First-principles data

## RuNaRb2Br6 [C2/m, no. 12]
r2SCAN+rVV10 results
bulk modulus B_0: 15 GPa

## Ga5Bi3O12 [C2/c, no. 15]
HSE06 results
calculated E_g^dir: 3.31 eV

## HfZnO3 [R-3c, no. 167]
HSE06 results
V/N: 11.9 Å³ per atom

## Ni2Se3 [P-31c, no. 163]
r2SCAN+rVV10 results
magnetic moment per atom: 0.06 Bohr magnetons per atom

## W2ScTlO8 [C2/c, no. 15]
HSE06 results
calculated band gap: 3.45 eV

## Al4RuCo3 [Im-3m, no. 229], (110) facet, spin polarisation off
r2SCAN results
surface energy γ: 2.56 J/m²

## LaPaO4 [R-3m]
r2SCAN results
ρ_calc: 8.48 g/cc
decomposition energy ΔE_d (compound minus competing phases): -139 meV/atom
E_coh: 7.60 eV atom⁻¹

## α-Sn4Ir
r2SCAN results
bulk modulus B_0: 90 GPa

## TcCaSiO5 [C2/c, no. 15]
HSE06 results
calculated band gap: 2.88 eV

## Cu7CoW8O32 [P1]
r2SCAN results
magnetic moment per atom: 0.00 Bohr magnetons per atom

## Al6ZnOs4Si [P1, no. 1]
r2SCAN results
r2SCAN electronic dielectric constant: 18.75

## Ca5GdF12 [R32]
r2SCAN results
formation energy: -4.00 eV atom⁻¹

## RbF·H2O [Pmma]
r2SCAN results
modulus of rigidity: 9 GPa
modulus of elasticity: 24 GPa

## Zr3Au4Sn4 [P-43m]
r2SCAN results
V/N: 24.3 Å³ per atom

## Ga4Cd6Cu3LiS14 [C2, no. 5]
r2SCAN results
ρ_calc: 4.39 g/cc
decomposition energy ΔE_d (compound minus competing phases): 60 meV/atom
E_coh: 3.34 eV atom⁻¹

## GdLiRb2H6 [Fm-3m, no. 225], (111) facet
r2SCAN results
surface energy γ: 0.26 J/m²

## Fe3Y [R-3m, no. 166], (01-12) facet
r2SCAN results
work function Φ: 3.38 eV

## Ti6NiPd [Pm-3]
PBEsol results
bulk modulus B_0: 146 GPa

## FeAsO4 [Pnma, no. 62]
r2SCAN+U+rVV10 results
ρ_calc: 4.43 g/cc
decomposition energy ΔE_d (compound minus competing phases): 45 meV/atom
measured: FeAsO4 (monoclinic, P21/c): density 4.32 g/cm³ (single crystal, specific gravity)

## UNa4O5 [I4/m, no. 87]
r2SCAN results
V/N: 13.0 Å³ per atom

## Nb5Te4 [I4/m, no. 87]
r2SCAN+rVV10 results
magnetic moment per atom: 0.00 Bohr magnetons per atom

## YBa31O31N [C2/m, no. 12]
PBEsol results
V/N: 20.5 Å³ per atom

## PbZr4C3 [P63/mmc, no. 194]
r2SCAN results
magnetic moment per atom: 0.00 Bohr magnetons per atom

## AlGaIn4Li2Sb4Te4 [P-42m, no. 111]
r2SCAN+rVV10 results
ρ_calc: 5.07 g/cc
decomposition energy ΔE_d (compound minus competing phases): 27 meV/atom
E_coh: 3.08 eV atom⁻¹